| compound | space group | case | functional | Seebeck coefficient at 600 K (doping 1e+18 per cm³) [μV/K] | Seebeck coefficient at 600 K (doping 1e+19 per cm³) [μV/K] | Seebeck coefficient at 600 K (doping 1e+20 per cm³) [μV/K] | Seebeck coefficient at 600 K (doping 1e+21 per cm³) [μV/K] |
|---|---|---|---|---|---|---|---|
| RhF3 | R-3c | conduction electrons | HSE06 with spin–orbit coupling | -821 | -623 | -425 | -231 |